{"formula": "(101)-oriented Ba₃In₂O₄S₂ surface", "sg": "I4/mmm", "case": "12.7 Å thick film", "xc": "r2SCAN+D3(BJ)-ATM", "E_vac − E_VBM [eV]": 4.69}
{"formula": "M-type GdTaO4", "sg": "C2/c", "xc": "TASK", "largest local spin magnetic moment μ_spin [Bohr magnetons]": 6.750}
{"formula": "CN", "sg": "Pnnm", "case": "As at the C position, site fraction 1/16", "xc": "GGA-PBEsol", "net spin magnetic moment per cell [Bohr magnetons]": 1, "largest local spin magnetic moment μ_spin [Bohr magnetons]": 0.154}
{"formula": "(101)-oriented intermetallic Co₂Ni₃ surface", "sg": "I4/mmm", "case": "9.7 Å thick film", "xc": "r²SCAN", "magnetization M [μB/atom]": 1.21}
{"formula": "CaMn4Al8", "sg": "I4/mmm", "xc": "r²SCAN", "remark": "not the ground state; doubtful", "DOS within ~0.4 eV of EF [states/eV per atom]": 0.650}
{"formula": "Zr2Ti3N5", "sg": "Immm", "xc": "HSE06", "computed band gap [eV]": 0.00}
{"formula": "chalcopyrite copper indium sulfide", "sg": "I4̄2d", "case": "Pd at the In position, site fraction 1/8", "xc": "PET-OMat-S (machine-learned potential)", "energy of substitution [eV]": 1.55}
{"formula": "MgZr₄N₅ (magnesium zirconium nitride)", "sg": "I4/m", "case": "neutral missing N atom (next to 2 Mg and 4 Zr), 30-atom supercell, elemental reference states", "xc": "r²SCAN", "E_form [eV]": 4.19}
{"formula": "NbTi₂Mo₂S₁₀ (niobium titanium molybdenum sulfide)", "sg": "Cm", "case": "2D slab, number of layers: 2", "xc": "r2SCAN+D3(BJ)-ATM", "E_vac − EF [eV]": 6.21}
{"formula": "ordered Ga₀.₇₅Al₀.₂₅P", "sg": "P3m1", "case": "neutral missing Ga atom (site 6 of 6), 48 atoms/cell", "xc": "r2SCAN+D3(BJ)", "largest local spin magnetic moment μ_spin [Bohr magnetons]": 0.393}
{"formula": "Sc4RhPd2Ga", "sg": "R-3m", "case": "(10-10) surface, 4.0 Å film", "xc": "HSE06", "computed band gap [eV]": 0.00}
{"formula": "Ba8Sr6Ir", "sg": "R-3", "case": "neutral Sr vacancy, 30-atom cell", "xc": "r2SCAN+SOC", "DOS within ~0.4 eV of EF [states/eV per atom]": 1.251}